First-principles data

- HgSO4 (space group Pmn21): LAK energy of formation -1.15 eV per atom [measured: formation enthalpy = -704.2 kJ/mol (orthorhombic, 298 K)]
- jeppeite (K2Ti6O13) (space group C2/m), on the r2SCAN structure: HSE06 with spin-orbit coupling calculated band gap 4.49 eV [measured: band gap = 3.5 eV (powder)]